Cs<sub>2</sub>ReI<sub>4</sub>Cl<sub>2</sub> in C2/m | r2SCAN+rVV10 shifted to the HSE06 gap | real part of the refractive index at 589 nm with the electric field 4° off the a axis: 2.05 | refractive index at 51° from [001] at a wavelength of 589 nm: 2.40 | index of refraction at 589 nm along a principal axis tilted 19° from b: 2.41
Na<sub>2</sub>Mg(SO<sub>4</sub>)<sub>2</sub>·16H<sub>2</sub>O in P-1 | r2SCAN+rVV10 | enthalpy of formation: -1.29 eV/atom